Computed values

loss of one H atom from adsorbed CHCHCCCHCHCC to the Rh(100) surface, leaving CCHCCCHCHCC* and H* by optB88-vdW//rev-vdW-DF2 (remark: not checked against measurements) → reaction energy for separately adsorbed reactants and products 0.21 eV
decomposition of adsorbed Ir(CO)$_2$ to adsorbed Ir(CO) and adsorbed CO on the Ir(100) surface by optB88-vdW//rev-vdW-DF2 (remark: this method puts whole depositions too far uphill) → reaction energy for separately adsorbed reactants and products -0.21 eV
the reaction NH* → H* + N* on Ru(10-15) precovered with 8.9 NH per nm², 1.35 nm² cell by rev-vdW-DF2 (remark: not checked against measurements; the layer rearranges into a higher form than its reference, and a lower one may exist) → reaction energy for separately adsorbed reactants and products 0.00 eV
reaction SiH$_4$* → SiH$_3$* + H* on Si-terminated CoSi$_2$(111) precovered with 2.7 (Cp) per nm², 1.49 nm² cell by r²SCAN+rVV10//rev-vdW-DF2 (remark: not checked against measurements; the search may have missed a lower arrangement of the layer) → reaction energy for separately adsorbed reactants and products -0.79 eV